| crystal | system | functional | remark | segregation energy from the eighth atomic layer to the second atomic layer (a fourfold site next to two anions) (negative if favourable) [eV] | segregation energy from the eighth atomic layer to the second atomic layer (a threefold site next to one anion) (negative if favourable) [eV] |
|---|---|---|---|---|---|
| pristine GaAs(001) c(4×4)β | neutral S atom on As's site, cell cross-section 1.28 nm² parallel to the surface | r2SCAN+rVV10 | this method missed its lab check; includes a rearrangement of the surface; may include the trapping of the dopant's carrier | -0.27 | -0.78 |